With r2SCAN, we obtain for TiMo<sub>4</sub>Al intermetallic (#12) (+1.5% strain along the [001] axis, no transverse cell relaxation) an average DOS within approximately ±0.2 eV of the Fermi level of 0.775 states/eV per atom, a strain energy of 3.207 meV atom⁻¹ and a uniaxial stress σ (positive in tension) of 4.760 GPa. Calculations on Cu<sub>2</sub>Ag<sub>6</sub>In intermetallic (#71) with BLYP yield an average DOS within approximately ±0.2 eV of the Fermi level of 0.302 states/eV per atom. Calculations on vanadium nickel arsenide (VNi<sub>5</sub>As) (#123) with HSE06 yield an average DOS within approximately ±0.2 eV of the Fermi level of 0.256 states/eV per atom, a spin polarisation near the Fermi level of 50.29 % and a largest single-site spin moment (m<sub>max</sub>) of 1.667 μ_B. With r2SCAN, we obtain for CeIrAl4Ga2 (P4/mmm) (+2.25% shear strain between [110] and [001]) an average DOS within approximately ±0.2 eV of the Fermi level of 0.709 states/eV per atom, a strain energy of 2.015 meV atom⁻¹ and a τ of 1.569 GPa.